Simulation summary

## Na3Cd4 (space group Immm, orthorhombic), (112) facet
r2SCAN+rVV10 results
WF: 2.49 eV

## PaTaO5 (space group C2/c)
r2SCAN+rVV10 results
maximum acousto-optical figure of merit n⁶p²/(ρv³) for longitudinal sound waves: 2.99 10⁻¹⁵ s³/kg
highest value of the Brillouin figure n⁷p²/(ρv): 97.0 10⁻⁹ m² s/kg
pressure coefficient of the mean refractive index: -0.21 10⁻³ per GPa
maximum stress-optic coefficient: 7.51 per TPa

## CaCuAl4 (space group Cmcm)
r2SCAN+rVV10 results
atomic volume: 17.8 Å^3/atom

## Sc5CO5 (space group C2/m, monoclinic)
anisotropic Eliashberg theory in r2SCAN results
Tc (anisotropic Eliashberg, r2SCAN, any SOC correction included): 0.0 K

## double perovskite Ba2HoNbO6, (311) facet
r2SCAN meta-GGA results
surface energy σ: 1.33 J m-2

## TaMnPd6 (space group P4/mmm, tetragonal), (112) facet
r2SCAN meta-GGA results
WF: 4.76 eV

## B3 AlSb
Boltzmann equation in r2SCAN+rVV10 results
κph anisotropy ratio (max/min, 300 K, r2SCAN-BTE): 1.00
worst-direction phonon thermal conductivity kph at room temperature (Boltzmann transport, r2SCAN): 56.30 W m-1 K-1
mean fractional phonon linewidth ⟨Γ/ω⟩ at room temperature from vdW-corrected r²SCAN: 0.2 %
average lattice thermal conductivity at room temperature from the Boltzmann transport equation with r2SCAN: 56.30 W m-1 K-1
measured: thermal conductivity = 0.6 W/(cm K), or 60 W/(m K) (298 K, lattice part)

## Zr5Sb3N (space group P6_3/mcm, hexagonal)
r2SCAN meta-GGA results
K0: 129 GPa

## HfTaNi6 (space group P-6m2, hexagonal)
r2SCAN meta-GGA results
net magnetization: 0.00 μ_B/atom

## Tb6ScS8 (space group Fm-3m, cubic)
r2SCAN meta-GGA results
heat of formation: -2.35 eV per atom

## Mg2IrCu3 (space group R-3m, rhombohedral)
the Boltzmann equation for a metal (on r2SCAN's electron-phonon coupling, with PBEsol's spin-orbit correction) results
electron MFP at room temperature (r²SCAN, incl. SOC correction if any): 9.2 nm
ρph(300 K): 15.61 uOhm cm
line resistivity at 8 nm linewidth and 300 K (square cross-section, r2SCAN with any spin-orbit coupling correction): 25.9 uOhm cm
τ_Drude (300 K, r2SCAN, SOC-corrected where applicable): 17.0 fs
resistivity along the most resistive direction divided by that along the least resistive (r²SCAN, any spin-orbit correction included): 1.65
r2SCAN electron-phonon resistivity at room temperature in the lowest-resistivity direction, including any SOC correction: 13.56 uOhm cm

## MgHg2Te3 (space group Imm2)
r2SCANh results
heat of formation: -0.52 eV per atom

## Cu2InAlS4 (space group I-4, tetragonal)
r2SCAN meta-GGA results
lattice contribution to the thermal conductivity along a at room temperature (Boltzmann transport, r2SCAN functional): 6.47 W m-1 K-1
lattice thermal conductivity along the b axis at room temperature (BTE, r2SCAN): 6.47 W m-1 K-1
lattice thermal conductivity κL in the c direction at room temperature from the phonon BTE with the r2SCAN functional: 5.92 W m-1 K-1
thermal-conductivity-weighted median phonon mean free path at room temperature from r2SCAN BTE calculations: 169.1 nm
average lattice thermal conductivity κL at room temperature without isotope scattering (Boltzmann transport equation, r2SCAN): 6.31 W m-1 K-1
r2SCAN BTE 4ph share of heat-carrying phonon scattering at room temperature: 15.7 %

## SmB3O6 (space group C2/c)
HSE06 hybrid DFT results
low-frequency dielectric constant: 8.6

## Y4Ga4O11 (space group P1, triclinic)
r2SCAN's bands fitted to HSE06's (with spin-orbit coupling) results
input bandgap (HSE06+SOC): 2.80 eV

## BaTiF6 (space group R-3m)
r2SCAN+U+rVV10, without spin-orbit coupling, averaged at 300 K, over all directions results
mean hole effective mass mh*: 3.21 mₑ

## GdIr3B2 (space group P6/mmm)
r2SCAN, with independent particles results
193 nm k value of the film: 1.87
refractive index n of the film at 193 nm: 2.19

## Li3Cu2Al4 (space group P-3m1)
r2SCAN meta-GGA results
net magnetization: 0.00 μ_B/atom

## Li2Ti3O7 (space group P2_1/m, monoclinic), (001) facet
r2SCAN+rVV10 results
VBM depth below vacuum: 7.34 eV

## Nd2CoPtO6 (space group P2_1/c, monoclinic)
r2SCAN+U results
ρ_calc: 8.62 g/cc
formation energy with respect to competing phases: -30 meV per atom

## Nb5Se4 (space group I4/m, tetragonal)
r2SCAN+rVV10 results
net magnetization: 0.00 μ_B/atom

## Li3Nb3TeO12 (space group R3, rhombohedral)
r2SCAN meta-GGA results
atomic volume: 10.9 Å^3/atom

## Cu2SiTe3 (space group Cc)
HSEsol results
calculated band-gap energy: 0.98 eV

## Ba3Ag3Zn (space group Cmcm, orthorhombic)
r2SCAN meta-GGA results
lowest principal value of ρe-ph at room temperature from the r2SCAN functional: 118.23 uOhm cm
resistivity ratio of the least conductive to the most conductive direction at the r2SCAN level: 1.77
phonon contribution to the resistivity at 77 K (Ziman formula, r2SCAN meta-GGA): 33.07 uOhm cm
temperature coefficient of the phonon-limited resistivity at room temperature in r2SCAN: 0.338 % per K
electron mean free time in the Drude model at room temperature: 7.89 fs
intraband plasma energy at the r2SCAN level: 2.10 eV